1T-platinum disulphide was studied in vdW-DF3-opt2 (remark: doubtful: it relaxed to a cell whose proportions differ from the given one's by over 8%), where its lowest optical phonon at the zone centre (negative if imaginary) equals 289.9 cm⁻¹.
Within rigid-ion Morse (force field), LiZn2AlO4 [No. 121] is found to have a lowest optical phonon at the zone centre (negative if imaginary) of 203.4 cm⁻¹.
Within SevenNet-0 (machine-learned potential), ZrPt2Cu [No. 139] (on the lattice of TiPt2Cu) is found to have a lowest optical phonon at the zone centre (negative if imaginary) of 120.2 cm⁻¹.
Within PET-OMAD-S (machine-learned potential), NbVMo2 [No. 44] is found to have a lowest optical phonon at the zone centre (negative if imaginary) of 187.0 cm⁻¹.
Within DFT (PBEsol), ScGeIO6 [P312] (on the lattice of ScPbIO6) is found to have a lowest optical phonon at the zone centre (negative if imaginary) of -154.2 cm⁻¹.
Within DFT (PBEsol), Ag3As11 [No. 8] is found to have a lowest optical phonon at the zone centre (negative if imaginary) of 38.78 cm⁻¹.
Within DFT (PBEsol), Ga5N2AsSb2 [No. 8] is found to have a lowest optical phonon at the zone centre (negative if imaginary) of 48.21 cm⁻¹.
Within PET-OMat-S (machine-learned potential), Y2Ni4SnSi3 [Amm2] is found to have a lowest optical phonon at the zone centre (negative if imaginary) of 92.46 cm⁻¹.
BaAlAu2Zn [I-4m2] was studied in DFT (PBEsol), where its lowest optical phonon at the zone centre (negative if imaginary) equals 58.37 cm⁻¹, its resistivity from phonons at 300 K (in the basal plane) equals 22.10 μΩ cm, its resistivity from phonons at 300 K (along c) equals 58.95 μΩ cm, its electron-phonon coupling constant λ equals 0.600 and its electrons' mean free path at 300 K equals 5.306 nm.
Within PET-OMAD-S (machine-learned potential), LaMo2Si2C [No. 123] (+2.4% uniaxial strain along [110]) is found to have a lowest optical phonon at the zone centre (negative if imaginary) of 103.3 cm⁻¹.
ReFePd [No. 156] was studied in hybrid DFT (HSE06) (remark: not the ground state; doubtful), where its lowest optical phonon at the zone centre (negative if imaginary) equals 76.08 cm⁻¹.
HfW2C2 [Immm] (on the lattice of TiW2C2) was studied in SevenNet-l3i5 (machine-learned potential), where its lowest optical phonon at the zone centre (negative if imaginary) equals 110.7 cm⁻¹.